The reaction N-H* + Ru(PhEt)(Et-chd) → N-Ru(Et-chd)(PhEt·H)* (Ru(PhEt)(Et-chd) = (1-ethyl-1,4-cyclohexadiene)(ethylbenzene)ruthenium) at a full inhibitor layer of acetylacetone (enol) (bound by Hacac + NH2* → C5H7O2* + NH3; 3.4 per nm²) on a-Si<sub>3</sub>N<sub>4</sub> with 4.3 NH<sub>2</sub>/nm² and 4.3 NH/nm² (1.16 nm² cell, gas at 10 Pa) was studied in transition-state theory on optB88-vdW//r2SCAN+rVV10 (remark: not checked against measurements; crowded by its periodic images; from a constrained structure, not a true saddle; its edge-sharing tetrahedra may be unusually reactive; one patch of a glass that a learned potential made; the final products' energy is unknown; the slab has a lower form; with estimated vibrations), where its log10(net TOF / s⁻¹) at 150 °C, without competing reactions equals -85.9, its log10(net TOF / s⁻¹) at 250 °C, without competing reactions equals -70.0 and its log10(net TOF / s⁻¹) at 350 °C, without competing reactions equals -59.2.